First-principles data

Compound	System	Functional	Remark	Bond length d(S-H) [Å]	Adsorbate–surface S–Co bond length [Å]	Δz above the uppermost heavy atom of the adsorbate-free surface [Å]
bare Co(0001)	S atom (bonded to 2 H, and to 2 Co of the surface) of intact adsorbed H2S, coverage 1.19 per nm²	r²SCAN+rVV10	at best metastable, as a reacted form is lower	1.36	2.21	1.9